DFT results

crystal; symmetry; system; method; remark; result
Cl1 Li1 O2; -; ultrathin sheet; DFT (PBEsol); -; ionization energy 5.19 eV
RbHg2InTe4; I222; (010) surface, 8.8 Å film; HISS+SOC; -; calculated band gap 2.76 eV
As1 Fe3; P6₃/mmc; -; DFT-LDA; -; net magnetic moment 1.37 μB/atom
Nb1 Sn1; Cmcm; -; MS-B86bl; doubtful: it includes the strain energy of another functional's geometry; formation energy -0.15 eV/atom
Mn1 Pt1 Te4; P2/m; -; HSE06 hybrid DFT; -; calculated band gap 0.00 eV
As1 Cu2 La1 P1; Cmcm; -; mBEEF; -; density of states within about 0.4 eV of the Fermi level 0.354 states/eV per atom
ZrCuSn; P63mc; neutral Zr vacancy, 36-atom cell, from the pure elements; HSE06 hybrid DFT; doubtful: it includes the strain energy of another functional's geometry; formation energy 1.71 eV
Ca1 O4 W1; C2/c; Mo at the W position, 1 in every 4 substituted; r2SCAN meta-GGA; -; "lattice constant a 7.424 Å; lattice constant b 11.37 Å; lattice constant c 5.250 Å; mean distance from the doped site to its 4 nearest neighbours 1.781 Å; change in volume per atom -0.142 %"
N3 Nb2 Zr1; P-6m2; neutral Nb-on-Zr antisite, supercell size: 48 atoms; r2SCAN meta-GGA; -; density of states within about 0.4 eV of the Fermi level 0.294 states/eV per atom
Ca1 Sr5; Pmmn; Ti at the Ca position, 1 in every 4 substituted; DFT (PBEsol); -; calculated gap between filled and empty levels 0.000 eV
Fe2 Mn1 Ni1; P-6m2; (11-20) face, 3.7 Å thick film; DFT (PBEsol); -; surface energy 3.03 J/m2
Ge4 Pt2 Rh1; C2/m; -; SevenNet-0 (machine-learned potential); -; volume 17.0 Å³/atom